DFT results

Task: estimate the DFT-r2SCAN result for Na2NiRh2Se6 [C2/m, no. 12].
Answer: conduction-band effective mass at 6° from [101] 0.59 m_e, conduction-band effective mass at 12° from [10−1] 0.72 m_e and effective electron mass in the b direction 0.74 m_e